At the PBEsol+D3 level, the neutral N vacancy (site 2 of 6) in InGa4AlN6 (P3m1, trigonal) (36 atoms per supercell, pure elements as reference) (remark: doubtful: it includes the strain energy of another functional's geometry) shows an energy of formation of 4.26 eV. According to PBE, ordered Cd0.5Zn0.5O (P3m1, trigonal) has an a-axis lattice constant of 3.443 Å and a c of 5.702 Å. According to r2SCAN, neutral In on the As site (site 4 of 4) in In6PAs4Sb (Pm, monoclinic) (24 atoms per supercell, pure elements as reference) (remark: doubtful) has an energy of formation of 2.03 eV. At the PW91 level, a (001) slab of B1 silicon carbide (8.1 Å thick film) (remark: doubtful: it includes the strain energy of another functional's geometry) shows a specific surface energy of 1.28 J/m². Experiment gives SiC (phase not stated) a mean surface energy of 2.8 J/m² (ceramic). At the PBE+D3(BJ) level, a 2D sheet of Ta2S5 (C2/m, monoclinic) (thickness 1 layer) shows an energy of cleavage of 0.44 J/m². At the PBE level, the neutral Ta vacancy in TaTi3Si2Ge2 (Pmmm, orthorhombic) (periodic cell with 32 atoms) shows a N(E) within ~0.4 eV of EF of 0.651 states/eV per atom. At the r2SCAN level, the (001) surface of LaGa2 (Imma) (4.2 Å film) shows a nearest-neighbor distance averaged over all atoms of 2.769 Å, a separation of the film's two opposite outermost atomic planes of 2.796 Å and a shortest nearest-neighbor distance of 2.555 Å. According to HSE06@PBE, a (001) slab of rocksalt lead telluride (Fm-3m, cubic) (9.6 Å thick film) has a valence band maximum below the vacuum level of 4.66 eV. In experiments on PbTe (Fm-3m), the ionisation energy is 5 eV (photoemission threshold).